rSCAN predicts that Pb4Te2Br3Cl (Cm) (remark: doubtful: it includes the strain energy of another functional's geometry) has an energy of mixing from Pb2TeBr2 and Pb2TeCl2 in the R-3m structure of 0.756 meV/atom.
MS-B86bl gives Br1 Cl3 Pb4 Te2 (Cm) (remark: doubtful: it includes the strain energy of another functional's geometry) an energy of mixing from Pb2TeBr2 and Pb2TeCl2 in the R-3m structure of -0.414 meV/atom.